DFT results

| Compound | Space group | Method | Theoretical band gap [eV] | observed |
|---|---|---|---|---|
| SrTiO3 | R3m | r²SCAN | 2.50 | SrTiO3 (cubic perovskite, Pm-3m): band gap = 3.2 eV |
| AlAs3In2 | I-4m2, #119 | GGA-PBEsol | 0.25 | - |